Calculated properties

We ran HSE06 on CsB3S5 (space group P1) (-3% uniaxial strain along [100]) and found that its computed band-gap energy is 3.49 eV.
When MnMgTeO6 (space group P312) is calculated with r2SCAN (remark: not the ground state; without LO-TO splitting), the ω_max(Γ) is 706 1/cm.
When Ni2Au3CuSn6 (space group P-31m) (P-31m order with 33% unlike pairs) is calculated with MACE-MPA-0 (machine-learned potential), the heat of formation is -0.19 eV atom⁻¹.
When Al2W3Mo2Ta (space group C2) (-1.5% (001) biaxial strain) is calculated with r²SCAN+rVV10, the density of electronic states g(E) within roughly 0.2 eV on either side of the Fermi level is 0.285 states/eV per atom.